First-principles data

At the HSE06 level, an atomically thin sheet of CdFeBr4 [C2/m] (1L nanosheet) shows a highest spin moment of any atom of 3.671 μB.
According to PBE, a sheet of CrAlO2Cl2 [Pmm2] (1 layer) has a highest spin moment of any atom of 3.058 μB.
According to PBEsol, a thin (001)-oriented layer of Ba2CuO3 (about 13 Å thick, orientation given in the ordered crystal's axes, with strontium in place of the outermost barium) has a highest spin moment of any atom of 0.058 μB.
At the r2SCAN level, Cr-site Ni (Ni_{Cr}) in a sheet of CrOCl (1/8 substitution) shows a highest spin moment of any atom of 2.360 μB.